{"compound": "gas-phase dissociation Ge(NHMe)(NEtMe)⁻ → Ge(NHMe)⁻ + NEtMe", "method": "ωB97M-V//ωB97X-D3(BJ)", "remark": "not checked against measurements; a ground state's spin is unsure; the ion is at best metastable", "D(0 K) [eV]": 2.62}
{"compound": "Σ5 (310)[001] symmetric tilt grain boundary in rock-salt TaC", "method": "r²SCAN + Landauer transport", "remark": "this method missed its lab check on pure metals' clean boundaries; may not be converged", "resistance–area product (RA) [fΩ m²]": 3.62, "average reflection probability R [%]": 78.6, "Landauer–Büttiker conductance per unit area [×10¹⁵ S/m²]": 0.2170}
{"compound": "AlN", "system": "B_Al-Nᵢ pair, charge +3", "method": "r²SCAN", "remark": "such values missed their lab check, which had only other elements", "Al 2p E_B(defective) − E_B(pristine) in the initial-state picture for an atom 3.1 Å from the defect centre [eV]": 1.90, "initial-state Al 2p BE shift vs. pristine bulk (4-atom average, 3.2 Å from defect center, 3rd highest value of 3 site types there) [eV]": 1.37, "initial-state Al 2p core-level shift (ΔBE) from pristine bulk for one atom in the shell 3.2 Å from the defect center, ranked 2nd of the shell's 3 site classes by decreasing value [eV]": 1.65, "initial-state Al 2p core-level binding energy shift relative to pristine bulk, averaged over 2 atoms at 3.2 Å from the defect center (highest value among 3 inequivalent site types at that distance) [eV]": 2.09, "Al 2p E_B(defective) − E_B(pristine) in the initial-state picture for an atom 3.3 Å from the defect centre [eV]": 1.65, "Al 2p E_B(defective) − E_B(pristine) in the initial-state picture for an atom 3.4 Å from the defect centre [eV]": 1.42}
{"compound": "zinc-blende Ge₀.₅Si₀.₅", "space_group": "F4̄3m", "system": "silicon vacancies, ordered model, charge +2, no free-carrier scattering", "method": "r²SCAN + T-matrix and Boltzmann transport", "remark": "this method missed its lab check on dopants that give free carriers; the change in the bonds probably reaches beyond the atoms calculated; the real, disordered material conducts heat much less well; a lower structure may have been missed; this charge state may not be the stable one; rough, as an atom is too loosely held to be harmonic; sensitive to a small gap between the defect's levels", "defect concentration giving Δκ_L/κ_L,0 = −10% at 300 K [cm^-3]": 5.2e+17, "defect concentration giving Δκ_L/κ_L,0 = −50% at 300 K [cm^-3]": 1e+19}
{"compound": "reaction dmpd* → CH3C(CH2)CC(CH2)CH3* + H* on Ru(10-11)", "system": "dmpd: 2,4-dimethylpentadienyl", "method": "rev-vdW-DF2", "C-H separation at the saddle point for the dissociating bond [Å]": 1.63, "ν‡ (magnitude of the imaginary frequency, fixed slab) [1/cm]": 804, "net Bader charge on the adsorbate in the activated complex [e]": -0.72, "zero-point energy correction to the forward activation energy [eV]": -0.12}
{"compound": "gaseous IrS3⁻", "system": "triplet, anion of: iridium trisulfide", "method": "B2GP-PLYP-D3(BJ)//ωB97X-D3(BJ)", "remark": "the singlet is spin-contaminated, so the true gap is probably about twice this", "E_el(S = 0) − E_el(S = 1) [eV]": 0.29}
{"compound": "gaseous MgCp(NHMe)", "system": "name: (cyclopentadienyl)(methylamido)magnesium", "method": "ωB97M-V//ωB97X-D3(BJ)", "N(2p) character of the hole left by vertical ionisation [%]": 84, "H(1s) character of the hole left by vertical ionisation [%]": 10, "RMS radius of the orbital vacated by vertical ionization [Å]": 1.5}
{"compound": "titanium–tantalum neutral-atom pair in isolation", "system": "lowest electronic state found, spin-unrestricted", "method": "scalar-relativistic LDA", "remark": "unlike r2SCAN's", "number of excess majority-spin electrons at a distance of 1.6 Å": 3}
{"compound": "unsupported (101) nanosheet comprising 8 cationic layers of orthorhombic Pca21-Hf₀.₅Zr₀.₅O₂", "system": "polar axis c, Hf and Zr in alternate planes, at -1.5% biaxial strain, bare, faces named by its polarization as cut", "method": "r²SCAN+rVV10", "remark": "not checked against measurements; the film left that phase as it relaxed, and what it became depends on the search", "separation of cation layers 1 and 2 (layer 1 at the face with positive polarization charge) [Å]": 1.577, "separation of cation layers 2 and 3 (layer 1 at the face with positive polarization charge) [Å]": 1.990, "separation of cation layers 3 and 4 (layer 1 at the face with positive polarization charge) [Å]": 1.938, "separation of cation layers 4 and 5 (layer 1 at the face with positive polarization charge) [Å]": 1.816, "separation of cation layers 5 and 6 (layer 1 at the face with positive polarization charge) [Å]": 1.875, "separation of cation layers 6 and 7 (layer 1 at the face with positive polarization charge) [Å]": 2.074}
{"compound": "α-quartz SiO2(0001) with 9.7 geminal silanols per nm², after replacing 6.3 OH per nm² by F", "system": "1.44 nm² cell", "method": "HSE06//r²SCAN+rVV10", "slab VBM vs. vacuum [eV]": -9.80, "E_LUMO − E_vac of the slab [eV]": -2.10}
{"compound": "gas-phase dissociative electron attachment e⁻ + Te(tBu)F → TeF⁻ + tBu", "method": "PBE0-D3(BJ)//ωB97X-D3(BJ)", "remark": "not checked against measurements", "0 K thermochemical limit for the reaction [eV]": -0.06}
{"compound": "diffusion of S along the fcc Cu Σ5 (310)[001] symmetric tilt GB", "method": "r²SCAN", "remark": "this method missed its lab check", "segregation energy referenced to the solute's lowest-energy site in bulk Cu (negative values favor segregation) [eV]": -1.03}
{"compound": "the gas-phase abstraction CoCl2 + SiH3 → CoCl + SiH3Cl", "method": "ωB97M-V//ωB97X-D3(BJ)", "Eckart transmission coefficient for the highest-energy transition state at 100 °C": 1, "Eckart transmission coefficient for the highest-energy transition state at 200 °C": 1, "Eckart transmission coefficient for the highest-energy transition state at 300 °C": 1, "Eckart transmission coefficient for the highest-energy transition state at 400 °C": 1}
{"compound": "gaseous PdOCl", "system": "name: chlorooxopalladium", "method": "r²SCAN-D4//ωB97X-D3(BJ)", "remark": "not checked against measurements", "vertical ionization potential [eV]": 10.63, "IE_ad [eV]": 10.67, "E(neutral) − E(anion) with both at the neutral equilibrium geometry [eV]": 3.09, "electron affinity (adiabatic) [eV]": 3.15, "anion vertical electron detachment energy (VEDE) [eV]": 3.22}
{"compound": "gaseous LaCl2(SH)", "system": "name: dichloro(sulfanyl)lanthanum", "method": "r²SCAN-D4//ωB97X-D3(BJ)", "remark": "not checked against measurements", "vertical ionization potential [eV]": 9.55, "IE_ad [eV]": 8.74, "E(neutral) − E(anion) with both at the neutral equilibrium geometry [eV]": 1.33, "electron affinity (adiabatic) [eV]": 1.43, "anion vertical electron detachment energy (VEDE) [eV]": 1.50}
{"compound": "InGaZnO₄ with an amorphous structure", "system": "O atom (bonded to 2 Ga and 1 Zn; 3.49 Å from the defect) at an O vacancy (charge +2; the missing O was bonded to 1 Ga and 2 Zn; nearest metals Zn at 2.0 Å, Zn at 2.0 Å, Ga at 2.6 Å, Ga at 2.9 Å and In at 3.7 Å)", "method": "HSE06 on r²SCAN geometries", "remark": "such values missed their lab check; a learned potential made the glass; includes a lasting rearrangement of the glass", "NQCC C_Q for ¹⁷O [MHz]": 4.77}
{"compound": "ionizing collision of an electron with a free WCl₂ molecule producing WCl + Cl⁺ + 2e", "method": "PBE0-D3(BJ)//ωB97X-D3(BJ)", "remark": "not checked against measurements; a ground state's spin is unsure", "0 K thermochemical limit for the reaction [eV]": 17.47}
{"compound": "hydroxylated rutile SnO2(110), with 4.7 terminal OH and 4.7 bridging OH per nm²", "system": "reaction O-H* + SiMe3(NMe2) → O-SiMe3* + HNMe2 (SiMe3(NMe2) = (dimethylamino)trimethylsilane), 1.29 nm² cell", "method": "HSE06-D3(BJ)//r²SCAN+rVV10", "remark": "not checked against measurements; sensitive to the slab's thickness", "ΔE, separated reactants → adsorbed products [eV]": -0.93, "overall reaction energy, separated reactants to separated products [eV]": -0.39, "reaction energy including product desorption, relative to the separated reactants, with the surface annealed [eV]": -0.89, "E_des of the gaseous product [eV]": 0.53}
{"compound": "(2×1)-reconstructed Si(100) surface with each dimer atom capped by one H", "system": "N atom (in C3CoNO4; bonded to O and Co, and to Si of the surface) of reacted Co(CO)3(NO) (inserted into a surface Si-Si bond), coverage 0.85 per nm²", "method": "HSE06 ΔSCF on r²SCAN+rVV10 geometries", "remark": "not checked against measurements; other products may be lower; less sure, as electrons probably drifted into a level that the hole pulls down", "N 1s binding energy shift relative to N bonded to O and Co in gas-phase Co(CO)₃(NO) [eV]": -5.45}
{"compound": "HfO₂ in the polar orthorhombic Pca2_1 structure with Y replacing 6.25% and Gd replacing 6.25% of the cations, charge-balanced by vacancies on 3.12% of the O sites", "system": "stress-free, one quasi-random Hf28Y2Gd2O62 cell, single domain, axis 1 the long one and 3 along the polarization as counted from fluorite", "method": "r²SCAN+rVV10", "remark": "not checked against measurements", "second-order elastic constant C44 [GPa]": 80, "second-order elastic constant C55 [GPa]": 65, "second-order elastic constant C66 [GPa]": 107}
{"compound": "CF₃⁺ + Al(CF₃) + 2e⁻ fragmentation channel of gas-phase Al(CF₃)₂ under electron impact", "method": "B2GP-PLYP-D3(BJ)//ωB97X-D3(BJ)", "remark": "not checked against measurements", "0 K thermochemical limit for the reaction [eV]": 10.64}
{"compound": "amorphous oxide of In and Zn in the atomic ratio 1:3", "system": "Zn atom (bonded to 4 O; 3.25 Å from the defect) at an O vacancy (charge 0; the missing O was bonded to 1 In and 3 Zn; nearest metals Zn at 1.6 Å, Zn at 1.8 Å, In at 1.9 Å, Zn at 3.1 Å and Zn at 3.2 Å)", "method": "r²SCAN", "remark": "not checked against measurements; a learned potential made the glass; it may ionize in a larger cell; with the core hole its sign may differ", "initial-state ΔBE(Zn 1s) vs. the Zn mean in the defect-free film [eV]": 0.07, "defect-induced initial-state shift in the Zn 1s binding energy of the same atom [eV]": -0.05}
{"compound": "bare TiN(100) surface", "system": "reaction RuCp2 → C10H9Ru* + H* (by C-H scission, on the surface's metal atoms; RuCp2 = bis(cyclopentadienyl)ruthenium) at a full inhibitor layer of acetylacetone (enol) (bound by Hacac → C5H7O2* + ½ H2; 3.4 per nm²), 1.78 nm² cell, gas at 10 Pa", "method": "transition-state theory on r²SCAN+rVV10", "remark": "not checked against measurements; from a constrained structure, not a true saddle; the final products' energy is unknown; with estimated vibrations", "lg(r_net / s⁻¹) per site, competing pathways excluded, T = 150 °C": -59.2, "lg(r_net / s⁻¹) per site, competing pathways excluded, T = 250 °C": -47.8, "lg(r_net / s⁻¹) per site, competing pathways excluded, T = 350 °C": -40.1}
{"compound": "reaction Ir(acac)(CO)2* + O* → Ir(acac)(CO)* + CO2* on Ir(111)", "system": "acac: acetylacetonate", "method": "r²SCAN+rVV10//rev-vdW-DF2", "remark": "the same calculation in rev-vdW-DF2 missed its lab check; the saddle is only one stage's, and another may be higher; DFT didn't follow the whole path", "transition-state energy relative to the separately adsorbed reactants [eV]": 1.59}